Calculated properties

Q: What does r2SCAN meta-GGA give for Sc2Ru3Co (R-3m)?
A: The E_f is -0.38 eV atom⁻¹.

Q: What does r2SCAN+rVV10 give for HfZrCu2Ga2 (P-6m2) (P-6m2 order with 75% unlike pairs) (remark: doubtful: the cells may differ in a second way, such as a distortion that only some of them made, so their differences needn't come from the stated change)?
A: The ΔE relative to the P-6m2 ordered structure (50% unlike pairs) is -12.35 meV per atom.